Calculations on Mn2GaGe in I4mm with PBEsol yield a wavenumber of the lowest-lying optical phonon at the Brillouin zone centre (negative if imaginary) of 105.7 cm⁻¹.
With PET-OMat-S (machine-learned potential), we obtain for CaSn2Bi2 in #166 a wavenumber of the lowest-lying optical phonon at the Brillouin zone centre (negative if imaginary) of 40.02 cm⁻¹.
Calculations on Nb4NiAs in #124 with MACE-MPA-0 (machine-learned potential) yield a wavenumber of the lowest-lying optical phonon at the Brillouin zone centre (negative if imaginary) of 97.68 cm⁻¹.
With PET-OMAD-S+D3(BJ) (machine-learned potential), we obtain for Ga2Te5 in #12 a wavenumber of the lowest-lying optical phonon at the Brillouin zone centre (negative if imaginary) of 42.73 cm⁻¹.